Q: What does r2SCAN give for a neutral La vacancy in La2Au3ZnGa4 intermetallic in No. 115 (30-atom cell, from the pure elements)?
A: The formation energy is 4.34 eV.

Task: estimate the GAM result for a neutral Sn-on-Pd antisite (next to 3 Sn and 6 Y) in YPdSn intermetallic in No. 157 (27-atom cell, from the pure elements) (remark: doubtful: it relaxed to a cell whose proportions differ from the given one's by over 8%).
Answer: formation energy 1.55 eV

Task: estimate the r²SCAN+SOC result for a neutral Se vacancy in ordered Hg0.75Zn0.25Se in No. 121 (32-atom cell, from the pure elements) (remark: doubtful: it includes the strain energy of another functional's geometry).
Answer: formation energy 1.81 eV

Q: What does SevenNet-0 (machine-learned potential) give for a neutral Al vacancy (12-fold site) in CrCoAl5 intermetallic in No. 123 (28-atom cell, from the pure elements)?
A: The formation energy is 0.86 eV.

Q: What does r2SCAN give for the neutral Ne interstitial in RbGaSbH in No. 156 (36-atom cell, from the pure elements)?
A: The formation energy is 0.61 eV.

Task: estimate the rVV10 result for a neutral Co vacancy (14-fold site) in FeCo3Al2 intermetallic in No. 123 (24-atom cell, from the pure elements) (remark: doubtful: it includes the strain energy of another functional's geometry).
Answer: formation energy 1.33 eV

Q: What does PBEsol give for a neutral O interstitial in WMo8 in I4/mmm (27-atom cell, W-rich)?
A: The formation energy is 0.11 eV.

Q: What does HSE06 give for a neutral O vacancy (site 3 of 3) in ScGeNbO6 in No. 102 (36-atom cell, from the pure elements) (remark: doubtful: it includes the strain energy of another functional's geometry)?
A: The formation energy is 4.70 eV.

Q: What does HSE06 give for a neutral Ag vacancy in MgAg2Ga5 intermetallic in No. 55 (32-atom cell, from the pure elements) (remark: doubtful: it includes the strain energy of another functional's geometry)?
A: The formation energy is -0.14 eV.

Q: What does r²SCAN+SOC give for a neutral Ba vacancy in Ba2MgAl7 intermetallic in No. 115 (30-atom cell, from the pure elements) (remark: doubtful: it includes the strain energy of another functional's geometry)?
A: The formation energy is 3.44 eV.

Task: estimate the PBEsol result for a neutral Al vacancy in BaAl2Se2Te2 in No. 66 (28-atom cell, from the pure elements).
Answer: formation energy 3.38 eV

Q: What does HSE06 give for a neutral Pb vacancy (site 4 of 6) in Pb6SnSSe6 in Cm (42-atom cell, from the pure elements) (remark: doubtful: it includes the strain energy of another functional's geometry)?
A: The formation energy is 1.99 eV.

Task: estimate the r2SCAN result for a neutral O interstitial in Ru3CuAl4 in P4/mmm (32-atom cell, from the pure elements).
Answer: formation energy -1.03 eV

Task: estimate the PBEsol result for a neutral Ga vacancy in ScTi2Ga4 intermetallic in No. 139 (28-atom cell, from the pure elements).
Answer: formation energy 2.41 eV

Task: estimate the BEEF-vdW result for a neutral Fe-on-Ni antisite (site 3 of 3) in Fe3CoPtNi3 in Fmmm (32-atom cell, from the pure elements) (remark: doubtful: it includes the strain energy of another functional's geometry).
Answer: formation energy 0.35 eV

Task: estimate the HSE06 result for a neutral P vacancy (site 4 of 6) in Ga4P3As in Pm (32-atom cell, from the pure elements) (remark: doubtful: it includes the strain energy of another functional's geometry).
Answer: formation energy 3.61 eV

Q: What does PBEsol give for a neutral Al-on-Cu antisite in Ti4CuAl intermetallic in No. 123 (24-atom cell, from the pure elements)?
A: The formation energy is -0.26 eV.

Q: What does r²SCAN+SOC give for a neutral Sb vacancy (site 2 of 3) in Ga3AlAsSb3 in P1 (32-atom cell, from the pure elements) (remark: doubtful: it includes the strain energy of another functional's geometry)?
A: The formation energy is 3.23 eV.

Q: What does rev-vdW-DF2 give for the neutral C interstitial in Cr8Ru intermetallic in No. 139 (27-atom cell, Ru-rich) (remark: doubtful: it includes the strain energy of another functional's geometry)?
A: The formation energy is 1.60 eV.

Task: estimate the r²SCAN+D3(BJ)-ATM result for a neutral Sb-on-Bi antisite (site 3 of 3) in Sc2Bi3SbTe9 in P1 (30-atom cell, from the pure elements).
Answer: formation energy 0.30 eV

Task: estimate the PBEsol result for a neutral Co-on-Ir antisite (next to 2 Co and 10 Ir) in Ir8Co in I4/mmm (27-atom cell, Ir-rich).
Answer: formation energy 0.07 eV

Task: estimate the PBEsol result for a neutral Ti-on-In antisite in Ti3In intermetallic in No. 221 (32-atom cell, In-rich).
Answer: formation energy 1.13 eV

Task: estimate the r2SCAN result for a neutral Se vacancy (site 3 of 4) in ordered Cd0.75Hg0.25Se in No. 6 (32-atom cell, from the pure elements).
Answer: formation energy 1.96 eV

Task: estimate the PBEsol result for a neutral W vacancy in tantalum tungsten nitride Ta2WN3 in No. 187 (24-atom cell, from the pure elements).
Answer: formation energy 0.03 eV